Simulation summary

compound	case	method	remark	wavenumber ν̃ of the lower of two localised N modes across the path in a static lattice [cm-1]	frozen-host vibration frequency of the nitrogen atom for the harder of its two modes transverse to the path [cm-1]
the transition state for diffusion of N into the Al/Ni-terminated NiAl(110) surface	the most weakly bound atom of an adsorbed layer of 5.7 N atoms/nm² (4 per cell), with the others left on the surface, between its most stable site on the surface and that up to 2.15 Å deep	rev-vdW-DF2	-	540	599
the transition state for diffusion of N into the Si-terminated C49-TiSi2(021) surface	axes a < c < b, the most weakly bound atom of an adsorbed layer of 4.9 N atoms/nm² (4 per cell), with the others left on the surface, between its most stable site on the surface and that up to 2.37 Å deep	rev-vdW-DF2	the real surface would probably be partly covered by its own adatoms	394	624
the transition state for diffusion of N into the Ru(10-11) surface	the most weakly bound atom of an adsorbed layer of 10.6 N atoms/nm² (7 per cell), with the others left on the surface, between its most stable site up to 2.15 Å deep and that 2.15 to 4.3 Å deep	rev-vdW-DF2	-	756	768